Simulation summary

Task: estimate the r²SCAN result for Cu substituting for Ni at the coincidence interface of Pnma NiSi(010) with Ta-terminated WC-type TaN(0001) (most stable site, one solute atom per 1.42 nm², matched at 5:19 surface cells, rotated by 7.4°, TaN strained by 3.5% and -3%) (remark: an idealized interface, with no sites tried inside the TaN).
Answer: shortest Cu-Si distance from the solute 2.35 Å, shortest Cu-Ni distance from the solute 2.41 Å, shortest Cu-Ta distance from the solute 2.74 Å, Bader charge of the Cu solute -0.26 e and Voronoi volume of the Cu solute 13.7 Å³

Q: What does r²SCAN give for Cu substituted for Si in the [1-10]-tilt Σ9 (221) symmetric grain boundary of fluorite CoSi2 (ground-state solute position, one solute per 1.27 nm² of boundary)?
A: The shortest Cu-Si distance from the solute is 2.24 Å, the shortest Cu-Co distance from the solute is 2.29 Å, the Bader charge of the Cu solute is -0.19 e and the Voronoi volume of the Cu solute is 14.2 Å³.